Computed values

tetragonal ZrV4Mo5 in P4/mmm, tetragonal; r2SCAN; bare intraband plasma frequency ħω_p: 6.19 eV; minimum unscreened plasma energy over polarizations: 4.54 eV; lowest volume plasmon energy E_p: 11.10 eV; Q_LSP (−ε′/ε″) at 633 nm: 0.16; percentage of solar radiation absorbed by an opaque slab: 32 %; visible light transmission (VLT) through a 10 nm film: 15 %
Ag4Au4Bi in I4/mmm; r2SCAN; bare intraband plasma frequency ħω_p: 5.93 eV; Q_LSP (−ε′/ε″) at 633 nm: 0.94; percentage of solar radiation absorbed by an opaque slab: 28 %; visible light transmission (VLT) through a 10 nm film: 26 %; energy width ΔE of the hyperbolic window: 0.00 eV; mean imaginary dielectric constant ε₂ due to interband transitions at wavelengths of 800 to 2500 nm: 41
rhombohedral BaNi12P6 in R-3m, rhombohedral; r2SCAN; bare intraband plasma frequency ħω_p: 2.20 eV; minimum unscreened plasma energy over polarizations: 2.12 eV; lowest volume plasmon energy E_p: 22.04 eV; percentage of solar radiation absorbed by an opaque slab: 47 %; visible light transmission (VLT) through a 10 nm film: 34 %; energy width ΔE of the hyperbolic window: 0.00 eV
monoclinic LaNiZn11 in C2/m, monoclinic; r2SCAN; bare intraband plasma frequency ħω_p: 4.68 eV; minimum unscreened plasma energy over polarizations: 4.07 eV; lowest volume plasmon energy E_p: 12.49 eV; Q_LSP (−ε′/ε″) at 633 nm: 0.18; percentage of solar radiation absorbed by an opaque slab: 32 %; visible light transmission (VLT) through a 10 nm film: 15 %